Computed values

fluorinated (-111) facet of m-HfO2 (θ_F = 18.3 nm⁻²), F atom (bonded to Xe) of intact adsorbed XeF2, at a coverage of 0.76/nm² by r²SCAN on r²SCAN+rVV10 geometries (remark: the surface is metastable, as it has a lower form; a bond of the surface opens) → Bader effective charge of fluorine in the ground state -0.53 e